Simulation summary

Rb3K2LiBi2 (space group R-3m)
functional: hybrid DFT (HSE06)
average electron effective mass: 0.11 m_e